Crystal & Space group & Case & Theory & Result \\
\hline
CuK2S4V & Fddd & - & HSE06 & calculated Eg^dir 2.51 eV \\
OTiZr3 & Pm-3m & (310) slab & r2SCAN & E_vac − EF 3.21 eV \\